GGA-PBEsol gives Heusler MnCo2Si (Fm-3m, No. 225) (remark: doubtful: the average over energy may be far from the value at the Fermi level itself, and can even change the other way) a spin polarisation near the Fermi level of 57.78 %.
GGA-PBE predicts that Ga substituting for As in CoAs (Pnma) (1 in 16) (remark: doubtful: the average over energy may be far from the value at the Fermi level itself, and can even change the other way) has a spin polarisation near the Fermi level of 7.66 %.
GGA-PBEsol gives the (110) MnCoNi2 surface (F-43m, No. 216) (film 4.0 angstroms in thickness) a spin polarisation near the Fermi level of -65.09 % and a largest spin moment on one atom of 3.522 μB.
GGA-PBE predicts that a (110) film of CoPt (~11 Å thick, outermost Pt replaced by Si) (remark: doubtful) has a spin polarisation near the Fermi level of -62.11 %.
GGA-PBEsol gives Si substituting for Ge (site 1 of 2) in Mn6Ni16Ge7 (Fm-3m) (1 in 7) (remark: doubtful: the average over energy may be far from the value at the Fermi level itself, and can even change the other way) a spin polarisation near the Fermi level of -12.05 %.
GGA-PBEsol predicts that the (110) L10 NiFe surface (P4/mmm, No. 123) (film 5.2 angstroms in thickness) (remark: doubtful) has a spin polarisation near the Fermi level of -58.92 %.
LDA gives an iron atom occupying a titanium lattice site in TiTaW2Mo4 (R-3m, No. 166) (1/4 substitution) a spin polarisation near the Fermi level of 5.11 % and a largest spin moment on one atom of 1.716 μB.
GGA-PBEsol gives a sheet of VSnS4 a spin polarisation near the Fermi level of 49.38 % and a largest spin moment on one atom of 0.759 μB.
revPBE gives a (0001) film of aluminium (~12 Å thick, outermost Al replaced by Co) a spin polarisation near the Fermi level of -39.34 % and a largest spin moment on one atom of 1.311 μB.
vdW-DF2 predicts that a sheet of VSn2PtS8 (P2, No. 3) (layer count 2) has a spin polarisation near the Fermi level of 99.76 % and a largest spin moment on one atom of 1.049 μB.
GGA-PBEsol predicts that a substitutional manganese atom in fcc metallic silver (1/27 substitution) has a spin polarisation near the Fermi level of -5.68 %, a net spin moment of the cell of 4.706 μB and a largest spin moment on one atom of 4.274 μB.
GGA-PBE predicts that CoAuCuIn (F-43m) (remark: doubtful) has a spin polarisation near the Fermi level of -43.62 % and a largest spin moment on one atom of 0.724 μB.
optB86b-vdW predicts that the (111) Cu3Au-type MnZn3 surface (film 8.8 angstroms in thickness) (remark: not the ground state; doubtful) has a spin polarisation near the Fermi level of -25.68 %.
PW91 predicts that a (111) film of Fe3Pt (thickness ≈ 9 Å) (remark: doubtful) has a spin polarisation near the Fermi level of -75.44 %.
revPBE predicts that a (111) film of Ni3Fe (about 8 Å thick) (remark: doubtful) has a spin polarisation near the Fermi level of -63.30 %.
GGA-PBEsol predicts that a copper atom occupying a cobalt lattice site in RuCoPtNi (P4mm, No. 99) (with 25% copper) has a spin polarisation near the Fermi level of -7.80 %.
TPSS gives Fe2Ni2B3 (C2/c, No. 15) a spin polarisation near the Fermi level of -34.20 % and a largest spin moment on one atom of 1.452 μB.
rev-vdW-DF2 gives MoVSeTe3 (P3m1, No. 156) a spin polarisation near the Fermi level of -17.26 % and a largest spin moment on one atom of 0.821 μB.
GGA-PBEsol predicts that an aluminum atom occupying a nickel lattice site in rock-salt nickelous oxide (with 12.5% aluminum) (remark: not the ground state; doubtful) has a spin polarisation near the Fermi level of -6.04 %, a net spin moment of the cell of 2.463 μB and a largest spin moment on one atom of 0.350 μB.
rVV10 gives a neutral missing manganese atom (site 2 of 2) in MnSb2Se4 (P-1, No. 2) (28-atom supercell) (remark: not the ground state; doubtful) a spin polarisation near the Fermi level of 84.02 %.
GGA-PBEsol predicts that a (001) film of HfTa2Si6 (~13 Å thick ({0001} of the parent hexagonal lattice), outermost Si replaced by V) has a spin polarisation near the Fermi level of -11.74 % and a largest spin moment on one atom of 0.741 μB.
GGA-PBEsol gives the (001) FeB-type manganese monoboride surface (film 8.1 angstroms in thickness) a spin polarisation near the Fermi level of 31.45 % and a largest spin moment on one atom of 2.084 μB.
LDA predicts that half-Heusler NiMnSb (F-43m, No. 216) (remark: doubtful: the average over energy may be far from the value at the Fermi level itself, and can even change the other way) has a spin polarisation near the Fermi level of 92.12 %.
GGA-PBE predicts that D03 triiron silicide (remark: doubtful: the average over energy may be far from the value at the Fermi level itself, and can even change the other way) has a spin polarisation near the Fermi level of 29.52 %.
GGA-PBEsol predicts that a carbon atom occupying a boron lattice site in Fe2AlB2 MAB phase (with 25% carbon) has a spin polarisation near the Fermi level of -29.99 %, a net spin moment of the cell of 5.259 μB and a largest spin moment on one atom of 1.350 μB.
LDA predicts that the (110) Fe3CoB2 surface (Fmm2, No. 42) (film 8.8 angstroms in thickness) has a spin polarisation near the Fermi level of -20.02 % and a largest spin moment on one atom of 2.302 μB.
r²SCAN gives the (100) surface of GdRuPdSi2 (I-4m2) (8.2 Å film) a spin polarisation near the Fermi level of 14.27 % and a largest spin moment on one atom of 7.134 μB.
GGA-PBEsol gives a neutral cobalt antisite on the zirconium site in ZrCo2 (Fd-3m, No. 227) (24-atom supercell) a spin polarisation near the Fermi level of -29.21 % and a largest spin moment on one atom of 1.160 μB.
GGA-PBEsol predicts that the (001) surface of MnGe (P213) (7.0 Å film) has a spin polarisation near the Fermi level of 3.25 % and a largest spin moment on one atom of 2.863 μB.
LDA gives the (110) fct iron platinum surface (film 11.4 angstroms in thickness) (remark: doubtful) a spin polarisation near the Fermi level of -39.27 %.
GGA-PBEsol gives a neutral missing hafnium atom in HfCo2 (Fd-3m, No. 227) (24-atom supercell) (remark: doubtful) a spin polarisation near the Fermi level of -31.73 %, a net spin moment of the cell of 11.07 μB and a largest spin moment on one atom of 1.085 μB.
r²SCAN gives Ti3VO8 (Cmmm, No. 65) (remark: doubtful: the average over energy may be far from the value at the Fermi level itself, and can even change the other way) a spin polarisation near the Fermi level of 94.12 %.